Compound	System	Functional	Remark	Result
SiO₂ film on the Si(111) substrate	Si atom (bonded to 4 O at 1.58 to 1.75 Å; 2.3 Å from the defect's centre; 2.5 Å into the amorphous SiO2 from the interface) at interstitial H (charge +1; 1.2 Å into the amorphous SiO2 from the interface) in a stack	PBEsol ΔSCF on HSE06 geometries	atoms' shifts narrowly missed their lab check; one small model of the interface; a lower structure may be missing; the frozen core made Si's shifts 12% too large in test molecules	core-level Si 2p binding-energy shift (relative to the same atom without the defect) 1.36 eV; initial-state part of the Si 2p shift (relative to the same atom without the defect) 1.39 eV; final-state (screening) part of the Si 2p shift (relative to the same atom without the defect) -0.03 eV
diamond cubic Si	(Ga_Si + Te_Si) complex, charge +1, atom: Si with 3 Si at 2.34 to 2.35 Å and 1 Te at 2.60 Å, 2.6 Å from the defect	PBEsol ΔSCF on r²SCAN geometries	such values missed their lab check; one k-point can split like atoms by about 0.3 eV; the frozen core may make Si's shifts 10 to 20% too large	core-level Si 2p binding-energy shift (relative to the perfect crystal) 0.87 eV
(112̄0) 4H-SiC with a nitrided SiO₂ dielectric	Si atom (bonded to 1 N at 1.88 Å and 2 C at 2.03 to 2.05 Å; 0.0 Å from the defect's centre; 0.4 Å into the 4H-SiC from the interface) at a Si dangling bond (backed by two C and one N) (charge -1; 0.4 Å into the 4H-SiC from the interface) in a stack	r²SCAN ΔSCF on HSE06 geometries	atoms' shifts narrowly missed their lab check; one small model of the interface; the frozen core made Si's shifts 12% too large in test molecules	core-level Si 2p binding-energy shift (relative to the same atom without the defect) -2.12 eV